gaseous WF5(NCO), name: pentafluoro(isocyanato)tungsten / binary-encounter-Bethe (BEB) theory on G0W0 levels//ωB97X-D3(BJ) (remark: not checked against measurements) / electron-impact ionisation rate coefficient for Maxwellian electrons at kT = 2 eV 5.2e-17 m³/s / electron-impact ionisation rate coefficient for Maxwellian electrons at kT = 3 eV 7.6e-16 m³/s / electron-impact ionisation rate coefficient for Maxwellian electrons at kT = 5 eV 8e-15 m³/s / electron-impact ionisation rate coefficient for Maxwellian electrons at kT = 10 eV 6.1e-14 m³/s